DFT results

- ordered MoSi₁.₅Ge₀.₅ [Amm2], (0 1 0) face, 4.6 Å thick layer: r2SCAN electron work function 4.25 eV
- Zn2In3 [P4/mbm], (100) surface, 10.8 Å film: r2SCAN electron work function 4.18 eV
- indium monobismuthide [P4/nmm], (1 0 1) face, 6.9 Å thick layer: r2SCAN electron work function 4.08 eV
- Zn₄Sc₅La [P4/mmm], (1 0 1) face, 13.1 Å thick layer: vdW-DF3-opt2 electron work function 3.75 eV
- In₂ZnSc [Cmcm], (0 0 1) face, 9.9 Å thick layer: mBEEF electron work function 4.07 eV
- In₃AgAu₂YCa₂ [Amm2], (0 1 0) face, 13.5 Å thick layer: MGGAC electron work function 3.21 eV
- Cu₉Ca₂Sr [C2/m], (1 0 0) face, 12.6 Å thick layer: HISS electron work function 3.18 eV
- AlIn₂Te₄ [I-42m], (1 0 1) face, 11.3 Å thick layer: TM electron work function 4.57 eV